| Formula | System | Method | Remark | Fraction of the surface shadowed by the molecules' van der Waals spheres | Diameter of the widest gap between adsorbed molecules [angstrom] | Average height of each molecule's highest atom above the surface [angstrom] |
|---|---|---|---|---|---|---|
| H/O/TiN(111) with a full O layer on the next-layer N sites and an H:O ratio of 1:3, H sitting on O | full inhibitor layer of butylphosphonic acid (bound by BuPO3H2 → BuPO3H2*), 1.62 nm² surface unit cell, packing density 4.9 molecules/nm² | r2SCAN+rVV10 | some protons have moved | 1 | 0.2 | 8.9 |